DFT results

V_O in a-In-Zn-O (In:Zn = 1:1), simulation cell of 162 atoms, sample ID 3 by r2SCAN (remark: a learned potential made the glass; not checked against measurements; corrected for the glass's own relaxation) => long-range migration barrier from the deepest site (charge +2) 0.95 eV